Cu4ScSe4 [I-42m] by DFT (r2SCAN) → absorption of a small sphere in water (400 to 700 nm) 3.4 μm²/μm³, absorption of a small sphere in water (700 to 1350 nm) 7.6 μm²/μm³
La2InGaTe5 [Cmc21] by r2SCAN+rVV10 → band centre from the Fermi level (filled shells, Te 5p) -3.17 eV
Ca2SnBi6 [C2/m] by r2SCAN+rVV10 → plasma frequency 3.86 eV, rms Fermi velocity 6.75 ×10⁵ m/s, resistivity times mean free path 23.6 ×10⁻¹⁶ Ω m², lowest plasma frequency 3.09 eV, highest plasma frequency 4.27 eV, resistivity times mean free path along best axis 19.3 ×10⁻¹⁶ Ω m²
Cs2AuHgCl [P4/nmm] by r2SCAN+SOC → valence spin splitting 0.00 meV, valence spin splitting coefficient α 0.00 eV Å, conduction spin splitting 0.00 meV, conduction spin splitting coefficient α 0.00 eV Å
SrRhZn [Pnma] by DFT (r2SCAN) → interband ε2 (3 eV) 10, interband ε2 (5 eV) 4.1
Zr2RuB6 [Pbam] by DFT (r2SCAN) → colour CIELAB (L*) 74, colour CIELAB (a*) 2, colour CIELAB (b*) 0.00, colour CIELAB (C*) 2
SrTi2Nb2O6 [P4/mmm] by hybrid DFT (HSE06) → computed band gap 0.0 eV
MgZr2C [P63/mmc] by DFT (r2SCAN) → formation energy -0.5 eV/atom
Ta14WMo [P4/mmm] by DFT (r2SCAN) → width of hyperbolic range 0.00 eV, mean interband ε2 from 800 to 2500 nm 12
Cu2MgF6 [Pnnm] by DFT (r2SCAN) → bulk modulus 58 GPa
Ba2In3Sn [Pmm2] by DFT (r2SCAN) → interband ε2 (0.5 eV) 19, interband ε2 (0.75 eV) 15, interband ε2 (1 eV) 12, interband ε2 (1.25 eV) 12, interband ε2 (1.5 eV) 20, interband ε2 (2 eV) 16
La6MgGa2 [Immm] by DFT (r2SCAN) → states at the Fermi level per eV per atom of its element (La 5d) 1.07, states at the Fermi level per eV per atom of its element (La 4f) 0.10, states at the Fermi level per eV per atom of its element (Ga 4s) 0.029, states at the Fermi level per eV per atom of its element (Ga 4p) 0.64
(NH4)2MnCl4·2H2O [I-42m] by r2SCAN+U+rVV10 → hole mass (in the ab plane) 1.9 m_e
YGaCl4 [C2/c] by r2SCAN+SOC → valence spin splitting 0.00 meV, valence spin splitting coefficient α 0.00 eV Å, conduction spin splitting 0.00 meV, conduction spin splitting coefficient α 0.00 eV Å
Zr4TaN4 [I4/m] by DFT (r2SCAN) → elastic constant (C16) 2.5 GPa
CuInTiSe3 [P21/m] by DFT (r2SCAN) → field gradient Vzz (Cu) 1.76 ×10²¹ V/m², field gradient's asymmetry (Cu) 0.15, quadrupole coupling size (Cu) 9.37 MHz, highest NQR line (Cu) 4.70 MHz, field gradient Vzz (In) 3.94 ×10²¹ V/m², field gradient's asymmetry (In) 0.24